Simulation summary

Within DD-r2SCAN, the H_{i}-C_{Si} complex in diamond cubic Si (N↑ − N↓ equivalent to 1 μB at q = 0 and 0 μB at q = -1) (remark: such values missed their lab check) is found to have a spectral width of the emission at T = 0 K (h⁺ capture, initial q = -1) of 0.13 eV.
SiH3CH3* → SiH2CH3* + H* on the Si-terminated NbSi2(10-12) surface was studied in optB88-vdW//rev-vdW-DF2 (remark: the same calculation in rev-vdW-DF2 missed its lab check), where its activation energy from the adsorbed reactant equals 0.05 eV and its E_TS relative to the gas-phase reactant equals -0.65 eV.
interstitial H near the SiO2/GaN(1-100) interface (5.7 Å into the GaN from interface 1, bonded to 1 Ga + 1 N at charge +1, bonded to 3 Ga at charge -1) was studied in TASK (remark: one site in one model; shallow levels aren't counted), where its stable charge state at the VBM of GaN equals 1 e and its charge state with the lowest formation energy for E_F at the CBM of GaN equals -1 e.
Within r2SCAN, NiSi (Pnma, No. 62) (structure type: MnP, cell edges: b < a < c, loading: [001] compression, stress state: uniaxial) is found to have a ΔV/V_0 at a compressive strain of 10% of -3.4 %.